Simulation summary

When substitutional Al on the Ga site plus added H near the a-SiO₂/a-InGaZnO₄ heterointerface (interface model 2) (2.3 Å into the amorphous InGaZnO4 from interface 1) is calculated with HISS (remark: one site in one model; not checked against measurements), the binding energy with respect to atomic H (positive = exothermic binding) at EF = EV of amorphous InGaZnO₄ is 5.93 eV, the hydrogen binding energy (positive when bound, relative to the free atom) for a midgap Fermi level in amorphous InGaZnO₄ is 4.15 eV and the hydrogen binding energy (positive when bound, relative to the free atom) for EF at the bottom of the conduction band of amorphous InGaZnO₄ is 2.38 eV. We ran r²SCAN on O-deficient site (V_O) with added H close to the a-Al₂O₃/a-InGaZn₄O₇ interface (2.2 Å into the amorphous InGaZn4O7 from interface 1) (remark: one site in one model; a lower structure may be missing; the passivant doesn't stay bonded at the defect; includes a wider rearrangement of the stack; its depth differs with its charge; not checked against measurements) and found that its binding energy with respect to atomic H (positive = exothermic binding) at EF = EV of amorphous InGaZn₄O₇ is 3.85 eV and its hydrogen binding energy (positive when bound, relative to the free atom) for a midgap Fermi level in amorphous InGaZn₄O₇ is 3.19 eV. When substitutional W on an Ga site with added H near the amorphous Al₂O₃/amorphous InGaZnO₄ interface (0.5 Å into the amorphous InGaZnO4 from interface 1) is calculated with HISS (remark: one site in one model; includes a wider rearrangement of the stack; the passivant doesn't stay bonded at the defect; not checked against measurements), the E_bind of H (isolated-atom reference, positive = stable against loss of the atom), same charge +3 with and without the atom is 0.91 eV, the binding energy with respect to atomic H (positive = exothermic binding) at EF = EV of amorphous InGaZnO₄ is 5.05 eV, the hydrogen binding energy (positive when bound, relative to the free atom) for a midgap Fermi level in amorphous InGaZnO₄ is 3.28 eV and the hydrogen binding energy (positive when bound, relative to the free atom) for EF at the bottom of the conduction band of amorphous InGaZnO₄ is 1.50 eV. We ran HSE06 on substitutional Mg on an Ga site with added H near the amorphous Al₂O₃/amorphous InGa₃Zn₂O₈ interface (2.3 Å into the amorphous InGa3Zn2O8 from interface 1) (remark: one site in one model; not checked against measurements) and found that its E_bind of H (isolated-atom reference, positive = stable against loss of the atom), same charge 0 with and without the atom is 5.08 eV, its binding energy with respect to atomic H (positive = exothermic binding) at EF = EV of amorphous InGa₃Zn₂O₈ is 5.08 eV, its hydrogen binding energy (positive when bound, relative to the free atom) for a midgap Fermi level in amorphous InGa₃Zn₂O₈ is 4.61 eV and its hydrogen binding energy (positive when bound, relative to the free atom) for EF at the bottom of the conduction band of amorphous InGa₃Zn₂O₈ is 3.18 eV. When Fe_In + H near the a-Al₂O₃/bixbyite-In₂O₃(001) interface (3.7 Å into the bixbyite In2O3 from interface 1) is calculated with HSE06 (remark: one site in one model; not checked against measurements), the E_bind of H (isolated-atom reference, positive = stable against loss of the atom), same charge +1 with and without the atom is 4.60 eV, the E_bind of H (isolated-atom reference, positive = stable against loss of the atom), same charge 0 with and without the atom is 2.37 eV, the binding energy with respect to free atomic hydrogen (positive if bound) for EF at the valence band edge of bixbyite-type In₂O₃ is 4.60 eV, the energy gain on capture of a neutral H atom from vacuum (Fermi level at the gap centre of In₂O₃ in the bixbyite structure, positive if exothermic) is 3.83 eV and the energy released on binding a free H atom with the Fermi level at the bottom of the conduction band of bixbyite In₂O₃ is 2.53 eV. When O-deficient site (V_O) with added H close to the a-HfO₂/a-In₂O₃ interface (0.6 Å into the amorphous In2O3 from interface 1) is calculated with HISS (remark: one site in one model; a lower structure may be missing; the passivant doesn't stay bonded at the defect; not checked against measurements), the E_bind of H (isolated-atom reference, positive = stable against loss of the atom), same charge +2 with and without the atom is 2.87 eV. When Si_3≡Si• + H near the Al₂O₃/Si(001) interface (0.9 Å into the Si from interface 1, the upper (001) face of Si against Al2O3) is calculated with r²SCAN (remark: one site in one model; a lower structure may be missing; the same calculation in HSE06 missed its lab check), the E_bind of H (isolated-atom reference, positive = stable against loss of the atom), same charge 0 with and without the atom is 3.16 eV, the binding energy Eb with respect to a free H atom (EF at the Si VBM, Eb > 0 if bound) is 3.16 eV, the hydrogen binding energy referenced to the free atom for a Fermi level in the middle of the silicon band gap (positive when bound) is 3.16 eV and the binding energy relative to an isolated H atom with the Fermi level at the Si conduction band minimum (positive = bound) is 2.78 eV. When O-deficient site (V_O) with added H close to the a-HfO₂/a-InGaZnO₄ interface (2.4 Å into the amorphous InGaZnO4 from interface 1) is calculated with HISS (remark: one site in one model; includes a wider rearrangement of the stack; a lower structure may be missing; the passivant doesn't stay bonded at the defect; its depth differs with its charge; not checked against measurements), the binding energy with respect to atomic H (positive = exothermic binding) at EF = EV of amorphous InGaZnO₄ is 6.42 eV, the hydrogen binding energy (positive when bound, relative to the free atom) for a midgap Fermi level in amorphous InGaZnO₄ is 4.64 eV and the hydrogen binding energy (positive when bound, relative to the free atom) for EF at the bottom of the conduction band of amorphous InGaZnO₄ is 2.86 eV. We ran HISS on O-deficient site (V_O) with added H close to the a-HfO₂/a-SiO₂ interface (0.3 Å into the amorphous HfO2 from interface 1) (remark: one site in one model; its depth differs with its charge; not checked against measurements) and found that its hydrogen binding energy (positive when bound, relative to the free atom) for EF at the bottom of the conduction band of amorphous HfO₂ is 4.27 eV. When an O dangling bond (backed by one Si) with added H near the interface of SiO2 on Si(001) (model 2) (3.8 Å into the amorphous SiO2 from interface 2) is calculated with HISS (remark: one site in one model; its depth differs with its charge; a lower structure may be missing; the same calculation in HSE06 missed its lab check), the binding energy Eb with respect to a free H atom (EF at the Si VBM, Eb > 0 if bound) is 5.39 eV, the hydrogen binding energy referenced to the free atom for a Fermi level in the middle of the silicon band gap (positive when bound) is 4.69 eV and the binding energy relative to an isolated H atom with the Fermi level at the Si conduction band minimum (positive = bound) is 3.98 eV. We ran HSE06 on a C dangling bond (backed by three C, a C on a Si site of the top layer) with added H near the interface of SiO2 on the polar faces of 4H-SiC (model 4) (1.1 Å into the 4H-SiC from interface 1, the Si face, (0001), of 4H-SiC against SiO2) (remark: one site in one model; a lower structure may be missing; this method missed its lab check) and found that its E_bind of H (isolated-atom reference, positive = stable against loss of the atom), same charge 0 with and without the atom is 4.08 eV, its binding energy of H relative to the gas-phase atom (Fermi energy at the valence-band maximum of 4H-SiC, positive if favourable) is 2.60 eV, its hydrogen binding energy referenced to the isolated atom (Fermi energy at the center of the 4H-SiC bandgap, positive if favorable) is 4.08 eV and its E_bind(H) (isolated-atom reference, exothermic positive, EF = E_CBM of 4H-SiC) is 4.08 eV. We ran HSE06 on a Si dangling bond (backed by three O) with added H near the interface of SiO2 on Si0.75Ge0.25(110) strained to Si (4.3 Å into the amorphous SiO2 from interface 2) (remark: one site in one model; a lower structure may be missing; this method missed its lab check) and found that its E_bind of H (isolated-atom reference, positive = stable against loss of the atom), same charge 0 with and without the atom is 4.25 eV, its binding energy relative to an isolated H atom (positive if bound) with the Fermi level at the valence band maximum of Si₀.₇₅Ge₀.₂₅ is 3.68 eV, its energy released on binding a free H atom with the Fermi level in the middle of the Si₀.₇₅Ge₀.₂₅ band gap is 4.12 eV and its H binding energy relative to the gas-phase atom (positive when bound, electron chemical potential at the Si₀.₇₅Ge₀.₂₅ CBM) is 4.25 eV. We ran r²SCAN on N on O's site with added H near the interface of amorphous HfO2 on amorphous InGaZn4O7 (0.5 Å into the amorphous InGaZn4O7 from interface 1) (remark: one site in one model; the passivant doesn't stay bonded at the defect; its depth differs with its charge; not checked against measurements) and found that its E_bind of H (isolated-atom reference, positive = stable against loss of the atom), same charge +1 with and without the atom is 3.92 eV and its hydrogen binding energy (positive when bound, relative to the free atom) for a midgap Fermi level in amorphous InGaZn₄O₇ is 4.30 eV. When a Ga dangling bond (backed by two As and one O) with added H near the interface of Al2O3 on Ga-terminated GaAs(001) (0.5 Å into the GaAs from interface 2, the lower cation-terminated (001) face of GaAs against Al2O3) is calculated with HSE06 (remark: one site in one model; a lower structure may be missing; not checked against measurements), the E_bind of H (isolated-atom reference, positive = stable against loss of the atom), same charge 0 with and without the atom is 3.22 eV, the binding energy relative to an isolated H atom (positive if bound) with the Fermi level at the valence band maximum of GaAs is 2.36 eV, the energy released on binding a free H atom with the Fermi level in the middle of the GaAs band gap is 2.98 eV and the H binding energy relative to the gas-phase atom (positive when bound, electron chemical potential at the GaAs CBM) is 3.02 eV. We ran HISS on O-deficient site (V_O) with added H close to the a-HfO₂/a-InGa₃Zn₂O₈ interface (2.0 Å into the amorphous HfO2 from interface 1) (remark: one site in one model; includes a wider rearrangement of the stack; a lower structure may be missing; the passivant doesn't stay bonded at the defect; not checked against measurements) and found that its binding energy with respect to atomic H (positive = exothermic binding) at EF = EV of amorphous InGa₃Zn₂O₈ is 6.93 eV, its hydrogen binding energy (positive when bound, relative to the free atom) for a midgap Fermi level in amorphous InGa₃Zn₂O₈ is 5.03 eV and its hydrogen binding energy (positive when bound, relative to the free atom) for EF at the bottom of the conduction band of amorphous InGa₃Zn₂O₈ is 3.12 eV. We ran HISS on In-deficient site (V_In) with added H close to the a-Al₂O₃/a-In₃GaZn₂O₈ interface (2.3 Å into the amorphous In3GaZn2O8 from interface 1) (remark: one site in one model; includes a wider rearrangement of the stack; the passivant doesn't stay bonded at the defect; its depth differs with its charge; not checked against measurements) and found that its binding energy with respect to atomic H (positive = exothermic binding) at EF = EV of amorphous In₃GaZn₂O₈ is 5.46 eV. When a complex of hydrogen with a Ge dangling bond (back-bonded to 2 Ge + 1 O) in the near-interface region of Al₂O₃ on Ge(001) (0.2 Å into the Ge from interface 2, the lower (001) face of Ge against Al2O3) is calculated with HISS (remark: one site in one model; a lower structure may be missing; not checked against measurements), the E_bind of H (isolated-atom reference, positive = stable against loss of the atom), same charge 0 with and without the atom is 3.03 eV, the binding energy Eb with respect to a free H atom (EF at the Ge VBM, Eb > 0 if bound) is 2.53 eV, the hydrogen binding energy referenced to the free atom for a Fermi level in the middle of the germanium band gap (positive when bound) is 3.00 eV and the binding energy relative to an isolated H atom with the Fermi level at the Ge conduction band minimum (positive = bound) is 2.54 eV. We ran r²SCAN on an As dangling bond (backed by one As, one Ga and one In) with added H near the interface of Al2O3 on As-terminated In0.5Ga0.5As(001) (0.9 Å into the In0.5Ga0.5As from interface 1, the upper As-terminated (001) face of In0.5Ga0.5As against Al2O3) (remark: one site in one model; the carrier is trapped on other atoms nearby; a lower structure may be missing; not checked against measurements) and found that its E_bind of H (isolated-atom reference, positive = stable against loss of the atom), same charge 0 with and without the atom is 2.86 eV. When a Si dangling bond (backed by two N and one O) with added H near the interface of SiO2 on Si3N4 (0.7 Å into the amorphous Si3N4 from interface 2) is calculated with HISS (remark: one site in one model; a lower structure may be missing; not checked against measurements), the E_bind of H (isolated-atom reference, positive = stable against loss of the atom), same charge 0 with and without the atom is 4.11 eV, the hydrogen binding energy (positive when bound, relative to the free atom) for a midgap Fermi level in amorphous Si₃N₄ is 4.11 eV and the hydrogen binding energy (positive when bound, relative to the free atom) for EF at the bottom of the conduction band of amorphous Si₃N₄ is 1.86 eV. When In-deficient site (V_In) with added H close to the a-HfO₂/a-In₃GaZn₂O₈ interface (3.2 Å into the amorphous In3GaZn2O8 from interface 1) is calculated with HISS (remark: one site in one model; includes a wider rearrangement of the stack; a broken-symmetry spin state; not checked against measurements), the E_bind of H (isolated-atom reference, positive = stable against loss of the atom), same charge +2 with and without the atom is 5.18 eV and the binding energy with respect to atomic H (positive = exothermic binding) at EF = EV of amorphous In₃GaZn₂O₈ is 5.18 eV.